clean Rh(111), surface Rh atom (bonded to 9 Rh, and to C of the adsorbate; 0.1 Å above the adsorbate-free surface's top heavy atom; one of 2 alike) beside the adsorbed product of the step Cu(acac)2 → Cu(acac)* + acac*, adsorption density 1.01 nm⁻²; r2SCAN+rVV10 (remark: the product may have lower forms); shortest Rh–Rh bond length 2.64 angstrom; max. Rh-Rh bond distance 2.76 angstrom; Rh–C bond length to the adsorbate 2.08 angstrom